compound & system & method & remark & result \\
\hline
clean ruthenium (0001) surface & dimethylbis(methylcyclopentadienyl)hafnium adsorbed, 1.57 nm² of surface per supercell & transition-state theory on r2SCAN+rVV10 & the adsorbed molecule has a nearly broken bond & activation energy of non-dissociative desorption at 250 °C (Arrhenius) 3.22 eV; log10 of the prefactor of molecular desorption in s⁻¹ at 250 °C 19.7; log10(k_des/s⁻¹) for molecular desorption at 150 °C -18.6; log10(k_des/s⁻¹) for molecular desorption at 250 °C -11.3; log10(k_des/s⁻¹) for molecular desorption at 350 °C -6.3; log10(k_des/s⁻¹) for molecular desorption at 450 °C -2.8 \\
bare TiN(100) & MoCl5 adsorbed on a full inhibitor layer of octylphosphonic acid (bound by OctPO3H2 → PC8H18O3* + ½ H2; 5.0 per nm²), 1.78 nm² cell & transition-state theory on r2SCAN+rVV10 & not checked against measurements; the adsorbed precursor is ionized, so this holds only at about one per cell; with estimated vibrations & activation energy of non-dissociative desorption at 400 °C (Arrhenius) 1.11 eV; log10 of the prefactor of molecular desorption in s⁻¹ at 400 °C 16.8; log10(k_des/s⁻¹) for molecular desorption at 250 °C 6.2; log10(k_des/s⁻¹) for molecular desorption at 400 °C 8.6; log10(k_des/s⁻¹) for molecular desorption at 550 °C 10.1 \\